Simulation summary

CaBiFe2O6 in I4mm by r2SCAN+U → average net Bader charge per Ca atom 1.65 e, average net Bader charge per Bi atom 1.94 e, average net Bader charge per Fe atom 1.93 e, average net Bader charge per O atom -1.24 e